1. Ti₅GeSb₃ in P6₃/mcm, hexagonal: r2SCAN Ti-3d N(E_F) per eV per Ti atom 0.95, Ge-4s N(E_F) per eV per Ge atom 0.007, Ge-4p N(E_F) per eV per Ge atom 0.088, Sb-5s N(E_F) per eV per Sb atom 0.007, Sb-5p N(E_F) per eV per Sb atom 0.075
2. SnAlAg₂Se₄ in I4̄, tetragonal: r2SCAN+rVV10 Ag-4d N(E_F) per eV per Ag atom 0.053, Al-3p N(E_F) per eV per Al atom 0.084, Sn-5s N(E_F) per eV per Sn atom 0.64, Sn-5p N(E_F) per eV per Sn atom 0.013, Se-4p N(E_F) per eV per Se atom 0.39
3. RuMg₃Y₁₀ in P6₃/mmc, hexagonal: r2SCAN Y-4d N(E_F) per eV per Y atom 0.98, Ru-4d N(E_F) per eV per Ru atom 0.23
4. Al₅ZrY₄ in P4/mmm, tetragonal: r2SCAN Y-4d N(E_F) per eV per Y atom 0.37, Zr-4d N(E_F) per eV per Zr atom 1.04, Al-3p N(E_F) per eV per Al atom 0.14